Calculated properties

Zn2Na2Si2O7 in C2221 by r2SCAN -> modulus of rigidity 41 GPa, Young's modulus E 104 GPa